Simulation summary

Task: estimate the OFR2 result for Pt substituting for Ni (site 2 of 3) in CaHf2Ni9 (C2/m) (1 in 27).
Answer: mean density of states in a window of roughly ±0.4 eV centred on E<sub>F</sub> 1.004 states/eV per atom, near-E<sub>F</sub> spin polarization -12.26 % and largest local magnetic moment (spin contribution) 0.178 μ_B

Task: estimate the HSE result for a neutral Ge vacancy in Zr3Ti3Ge2P (P-62m) (27-atom cell).
Answer: mean density of states in a window of roughly ±0.4 eV centred on E<sub>F</sub> 0.394 states/eV per atom

Q: What does optPBE-vdW give for Si<sub>Al</sub> (site 1 of 4) in Ag5 Al7 Cu2 (P-6m2) (3.57% Si substitution)?
A: The mean density of states in a window of roughly ±0.4 eV centred on E<sub>F</sub> is 0.283 states/eV per atom.

Q: What does HSE give for Nb<sub>Ru</sub> (q = 0) in Mo1 Nb2 Ru1 (P4/mmm) (32-site supercell)?
A: The mean density of states in a window of roughly ±0.4 eV centred on E<sub>F</sub> is 0.377 states/eV per atom.

Q: What does r²SCAN give for Al2 Pt1 Y1 Zn1 (I4mm)?
A: The mean density of states in a window of roughly ±0.4 eV centred on E<sub>F</sub> is 0.463 states/eV per atom.

Q: What does r²SCAN give for Te substituting for P in TiPt5P (P4/mmm) (1 in 4)?
A: The mean density of states in a window of roughly ±0.4 eV centred on E<sub>F</sub> is 0.645 states/eV per atom.

Task: estimate the r²SCAN result for In1 Se4 Y8 (I4/m).
Answer: mean density of states in a window of roughly ±0.4 eV centred on E<sub>F</sub> 0.626 states/eV per atom

Q: What does r²SCAN+rVV10 give for Ag substituting for Cu (site 1 of 4) in Ni3Cu4 (R3m) (25% Ag)?
A: The mean density of states in a window of roughly ±0.4 eV centred on E<sub>F</sub> is 0.708 states/eV per atom, the near-E<sub>F</sub> spin polarization is -54.06 %, the M<sub>tot</sub> per cell is 1.851 μ_B and the largest local magnetic moment (spin contribution) is 0.800 μ_B.

Task: estimate the DFT-LDA result for Ca<sub>Mg</sub> in Mg1 O1 Y3 (R-3m) (substituted fraction x = 1/7).
Answer: mean density of states in a window of roughly ±0.4 eV centred on E<sub>F</sub> 0.834 states/eV per atom

Q: What does HSE give for Mo2 Nb3 Ru1 (Cmmm)?
A: The mean density of states in a window of roughly ±0.4 eV centred on E<sub>F</sub> is 0.444 states/eV per atom.

Q: What does AM05 give for Hf<sub>Ca</sub> in Ca1 In1 N1 Y2 (P4/mmm) (16.7% Hf substitution)?
A: The mean density of states in a window of roughly ±0.4 eV centred on E<sub>F</sub> is 0.305 states/eV per atom.

Task: estimate the r²SCAN result for a neutral H interstitial in BaCuZnAl (R3m) (32-atom cell).
Answer: mean density of states in a window of roughly ±0.4 eV centred on E<sub>F</sub> 0.458 states/eV per atom

Q: What does rev-vdW-DF2 give for Ba2 Bi1 Ir1 N1 (P4/mmm)?
A: The mean density of states in a window of roughly ±0.4 eV centred on E<sub>F</sub> is 0.399 states/eV per atom.

Q: What does r²SCAN+rVV10 give for v<sub>C</sub> (q = 0) (site 2 of 3) in monoclinic V<sub>6</sub>C<sub>5</sub> (C2/m) (33-site supercell)?
A: The mean density of states in a window of roughly ±0.4 eV centred on E<sub>F</sub> is 0.522 states/eV per atom.

Q: What does r²SCAN give for Sr2Ag5Ga3 (P-4m2)?
A: The mean density of states in a window of roughly ±0.4 eV centred on E<sub>F</sub> is 0.319 states/eV per atom.

Q: What does MS1 give for Pt<sub>Rh</sub> (8-fold site) in Ga1 Rh4 Sc3 (R-3m) (substituted fraction x = 1/16)?
A: The mean density of states in a window of roughly ±0.4 eV centred on E<sub>F</sub> is 0.367 states/eV per atom.

Task: estimate the GGA-PBEsol result for Br<sub>Se</sub> in Cd6 S5 Se1 (P2/m) (substituted fraction x = 1/4).
Answer: mean density of states in a window of roughly ±0.4 eV centred on E<sub>F</sub> 0.057 states/eV per atom

Task: estimate the HSE result for Cu<sub>Ni</sub> (next to 8 Ni and 5 Si) in Ir1 Ni3 Si2 (Pmc2<sub>1</sub>) (substituted fraction x = 1/12).
Answer: mean density of states in a window of roughly ±0.4 eV centred on E<sub>F</sub> 0.172 states/eV per atom

Task: estimate the r²SCAN result for Hf substituting for La in LaScGa2 (P4/mmm) (1 in 8).
Answer: mean density of states in a window of roughly ±0.4 eV centred on E<sub>F</sub> 0.579 states/eV per atom

Q: What does r²SCAN+SOC give for Nb<sub>Mo</sub> in C3 Mo1 Ti2 W1 (P1) (substituted fraction x = 1/4)?
A: The mean density of states in a window of roughly ±0.4 eV centred on E<sub>F</sub> is 0.354 states/eV per atom.

Q: What does vdW-DF3-opt1 give for a neutral Ge-on-V antisite (site 2 of 3) in TiV3C2Ge2 (P3m1) (32-atom cell)?
A: The mean density of states in a window of roughly ±0.4 eV centred on E<sub>F</sub> is 0.618 states/eV per atom.

Q: What does GGA-PBEsol give for Sc substituting for Ti in Ti2AlC MAX phase (P63/mmc) (6.25% Sc)?
A: The mean density of states in a window of roughly ±0.4 eV centred on E<sub>F</sub> is 0.427 states/eV per atom.

Task: estimate the GGA-PBEsol result for v<sub>Ti</sub> (q = 0) (site 2 of 3) in N4 Ti6 V1 Zr1 (Amm2) (24-site supercell).
Answer: mean density of states in a window of roughly ±0.4 eV centred on E<sub>F</sub> 0.604 states/eV per atom

Q: What does r²SCAN give for P<sub>Ir</sub> (q = 0) in Ir1 La2 O2 P2 Ru1 (P-4m2) (32-site supercell)?
A: The mean density of states in a window of roughly ±0.4 eV centred on E<sub>F</sub> is 0.179 states/eV per atom.

Q: What does DFT-LDA give for P<sub>O</sub> in anti-CdI2-type dititanium oxide (substituted fraction x = 1/9)?
A: The mean density of states in a window of roughly ±0.4 eV centred on E<sub>F</sub> is 0.529 states/eV per atom.

Q: What does HSE give for Ni1 Pt3 Se8 (R-3m)?
A: The mean density of states in a window of roughly ±0.4 eV centred on E<sub>F</sub> is 0.086 states/eV per atom.

Task: estimate the r²SCAN+SOC result for Cd2SnGeAs4 (I-42m).
Answer: mean density of states in a window of roughly ±0.4 eV centred on E<sub>F</sub> 0.118 states/eV per atom

Q: What does HSE give for Sc7TaPt2Pd4Zn2 (Cm) (close pair)?
A: The mean density of states in a window of roughly ±0.4 eV centred on E<sub>F</sub> is 0.544 states/eV per atom.

Task: estimate the AM05 result for dihafnium silicide (I4/mcm).
Answer: mean density of states in a window of roughly ±0.4 eV centred on E<sub>F</sub> 0.482 states/eV per atom

Q: What does r²SCAN+SOC give for Ge substituting for Si (site 2 of 2) in CaZrIr4Si4 (P4/mmm) (1 in 16)?
A: The mean density of states in a window of roughly ±0.4 eV centred on E<sub>F</sub> is 0.289 states/eV per atom.

Task: estimate the TPSS result for Mn4 Ru1 Ta1 (F-43m) (remark: doubtful: the average over energy may be far from the value at the Fermi level itself, and can even change the other way).
Answer: mean density of states in a window of roughly ±0.4 eV centred on E<sub>F</sub> 1.219 states/eV per atom

Q: What does optPBE-vdW give for Ga1 Mg1 Pd4 Y6 (I4/mmm)?
A: The mean density of states in a window of roughly ±0.4 eV centred on E<sub>F</sub> is 0.705 states/eV per atom and the mixing enthalpy with respect to P4/mmm Y<sub>3</sub>Pd<sub>2</sub>Mg and P4/mmm Y<sub>3</sub>Pd<sub>2</sub>Ga is 1.01 meV/atom.